Computed values

Compound  Symmetry  System  Method  Lattice parameter along the a axis [angstrom]  Cell length b [angstrom]  Unit cell dimension c [angstrom]  Average distance from the impurity site to the 12 nearest atoms [angstrom]  ΔV_atom/V_atom [%]
Zr  Cmcm  substitutional Ca (CaZr), 3.12% Ca doping, -1.5% biaxial strain in the (10-10) plane  DFT-PBE  3.174  5.715  5.096  3.250  0.476